Calculations on ReBa2LiN4 [P2_1/m, monoclinic] (for T = 300 K) with r2SCAN yield a median mean free path of heat carriers of 26 nm, a median phonon group velocity (heat-carrying modes) of 2.1 km/s and a median relaxation time of heat-carrying phonons of 11 ps.
Calculations on InCuGeSe4 [I-4, tetragonal] (for T = 600 K) with r²SCAN+rVV10 yield a median mean free path of heat carriers of 38 nm, a median phonon group velocity (heat-carrying modes) of 1.8 km/s and a median relaxation time of heat-carrying phonons of 17 ps.
Calculations on Sc2MnSe2S2 [Cm, monoclinic] (for T = 600 K) with r2SCAN yield a median mean free path of heat carriers of 9.3 nm, a median phonon group velocity (heat-carrying modes) of 2.7 km/s and a median relaxation time of heat-carrying phonons of 3.1 ps.
Calculations on TlNaCs2F6 [Fm-3m, cubic] (for T = 300 K) with r2SCAN yield a median mean free path of heat carriers of 12 nm, a median phonon group velocity (heat-carrying modes) of 1.8 km/s and a median relaxation time of heat-carrying phonons of 6.0 ps.
Calculations on ullmannite-type IrSbSe [P213] (at 300 K) with r2SCAN yield a median mean free path of heat carriers of 140 nm, a median phonon group velocity (heat-carrying modes) of 2.6 km/s and a median relaxation time of heat-carrying phonons of 38 ps.
With r2SCAN, we obtain for ilmenite TiCdO3 (for T = 600 K) a median mean free path of heat carriers of 22 nm, a median phonon group velocity (heat-carrying modes) of 3.3 km/s and a median relaxation time of heat-carrying phonons of 6.2 ps.
With r²SCAN+U+rVV10, we obtain for CdI2-type VI2 (for T = 300 K) a median mean free path of heat carriers of 49 nm, a median phonon group velocity (heat-carrying modes) of 1.8 km/s and a median relaxation time of heat-carrying phonons of 22 ps.
Calculations on wadsleyite (Mg2SiO4) [Imma, orthorhombic] (for T = 600 K) with r2SCAN yield a median mean free path of heat carriers of 25 nm, a median phonon group velocity (heat-carrying modes) of 5.5 km/s and a median relaxation time of heat-carrying phonons of 4.7 ps.
Calculations on NbGaMnO6 [P4_2nm, tetragonal] (for T = 600 K) with r²SCAN+U yield a median mean free path of heat carriers of 12 nm, a median phonon group velocity (heat-carrying modes) of 4.0 km/s and a median relaxation time of heat-carrying phonons of 2.3 ps.
With r2SCAN, we obtain for Ru2SrO6 [P-31m, trigonal] (for T = 300 K) a median mean free path of heat carriers of 22 nm, a median phonon group velocity (heat-carrying modes) of 2.6 km/s and a median relaxation time of heat-carrying phonons of 8.9 ps.
With r2SCAN, we obtain for RhScTe [F-43m, cubic] (for T = 600 K) a median mean free path of heat carriers of 23 nm, a median phonon group velocity (heat-carrying modes) of 2.5 km/s and a median relaxation time of heat-carrying phonons of 7.8 ps.
Calculations on VAl4O7 [Cmcm, orthorhombic] (for T = 600 K) with r²SCAN+U yield a median mean free path of heat carriers of 24 nm, a median phonon group velocity (heat-carrying modes) of 3.8 km/s and a median relaxation time of heat-carrying phonons of 6.4 ps.
Calculations on CuAl5Te8 [C2] (at 300 K) with r²SCAN+rVV10 yield a median mean free path of heat carriers of 100 nm, a median phonon group velocity (heat-carrying modes) of 1.9 km/s and a median relaxation time of heat-carrying phonons of 50 ps.
With r2SCAN, we obtain for MgPbO3 [R3c, rhombohedral] (for T = 300 K) a median mean free path of heat carriers of 86 nm, a median phonon group velocity (heat-carrying modes) of 2.8 km/s and a median relaxation time of heat-carrying phonons of 25 ps.
With r2SCAN, we obtain for Ca5Ge2P6 [Pbam] (at 600 K) a median mean free path of heat carriers of 9.1 nm, a median phonon group velocity (heat-carrying modes) of 2.9 km/s and a median relaxation time of heat-carrying phonons of 3.1 ps.
Calculations on HgCs2O2 [I4/mmm, tetragonal] (for T = 300 K) with r²SCAN+rVV10 yield a median mean free path of heat carriers of 9.1 nm, a median phonon group velocity (heat-carrying modes) of 1.3 km/s and a median relaxation time of heat-carrying phonons of 7.0 ps.
Calculations on 4H-MnBaO3 (for T = 600 K) with r²SCAN+U yield a median mean free path of heat carriers of 18 nm, a median phonon group velocity (heat-carrying modes) of 3.0 km/s and a median relaxation time of heat-carrying phonons of 6.5 ps.
Calculations on Sr2Ag2SbP [P-6m2] (at 300 K) with r²SCAN+rVV10 yield a median mean free path of heat carriers of 20 nm, a median phonon group velocity (heat-carrying modes) of 2.1 km/s and a median relaxation time of heat-carrying phonons of 7.8 ps.
Calculations on MgSrSi [Pnma, orthorhombic] (for T = 300 K) with r2SCAN yield a median mean free path of heat carriers of 51 nm, a median phonon group velocity (heat-carrying modes) of 3.1 km/s and a median relaxation time of heat-carrying phonons of 14 ps.
Calculations on K2ZrI6O18 [R-3, rhombohedral] (for T = 300 K) with r2SCAN yield a median mean free path of heat carriers of 10 nm, a median phonon group velocity (heat-carrying modes) of 1.9 km/s and a median relaxation time of heat-carrying phonons of 4.8 ps.
Calculations on InSe [C2/m] (at 600 K) with r²SCAN+rVV10 yield a median mean free path of heat carriers of 16 nm, a median phonon group velocity (heat-carrying modes) of 1.7 km/s and a median relaxation time of heat-carrying phonons of 9.2 ps.
With r²SCAN+U, we obtain for mullite-type Mn2NdO5 (for T = 300 K) a median mean free path of heat carriers of 120 nm, a median phonon group velocity (heat-carrying modes) of 3.4 km/s and a median relaxation time of heat-carrying phonons of 25 ps.
With r2SCAN, we obtain for ZrAsO4F [C2/m, monoclinic] (for T = 600 K) a median mean free path of heat carriers of 7.6 nm, a median phonon group velocity (heat-carrying modes) of 3.2 km/s and a median relaxation time of heat-carrying phonons of 2.2 ps.
With r2SCAN, we obtain for TaNd3O7 [C222_1, orthorhombic] (for T = 300 K) a median mean free path of heat carriers of 26 nm, a median phonon group velocity (heat-carrying modes) of 2.8 km/s and a median relaxation time of heat-carrying phonons of 9.6 ps.